First-principles data

According to r2SCAN+rVV10, a surface O atom (bonded to Si; accepting an H bond from F; 0.1 Å above the adsorbate-free surface's top heavy atom) beside reacted atomic F (turned into HF (with H from the slab, with no bond to the surface)) on OH-terminated α-cristobalite SiO$_2$(101) bearing 4.9 single Si–OH groups per square nanometer (at a coverage of 0.61/nm²) (remark: other products may be lower) has an interatomic distance between bonded O and Si atoms of 1.67 Å and a length of the hydrogen bond accepted from fluorine, measured between H and the acceptor of 1.53 Å.
At the r2SCAN+rVV10 level, a surface O atom (bonded to Si, and to Hf of the adsorbate; accepting an H bond from N; 0.1 Å above the adsorbate-free surface's top heavy atom) beside reacted Hf(NEtMe)4 (turned into C12H33HfN4 (with H from the slab, on O)) on β-Si$_3$N$_4$(0001) (6.0 OH/nm², 6.0 NH/nm²) (at a coverage of 0.67/nm²) (remark: the surface is metastable, as it has a lower form; other products may be lower) shows an interatomic distance between bonded O and Si atoms of 1.62 Å, an O–Hf bond length to the adsorbate of 2.17 Å and a length of the hydrogen bond accepted from nitrogen, measured between H and the acceptor of 1.85 Å.